First-principles data

According to TASK, substitutional C on an O site near the amorphous SiO$_{2}$/amorphous InGaZnO$_{4}$ interface (1.2 Å into the a-SiO$_{2}$ from interface 1) (remark: one site in one model; one charge is only metastable; a nearby site is lower; a lower state of another sort isn't counted; includes a wider rearrangement of the stack; an unsure charge correction; the same calculation in HSE06 missed its lab check) has an E(+4/+3) − E$_{V}$, with E$_{V}$ of amorphous InGaZnO$_{4}$ of 3.71 eV.
At the HISS level, Sn on Ga's site near the interface of amorphous HfO2 on amorphous InGaZnO4 (1.2 Å into the amorphous InGaZnO4 from interface 1) (remark: one site in one model; one charge is only metastable; includes a wider rearrangement of the stack; an unsure charge correction; the same calculation in HSE06 missed its lab check) shows an E(+1/0) − E$_{V}$, with E$_{V}$ of amorphous InGaZnO$_{4}$ of 5.74 eV.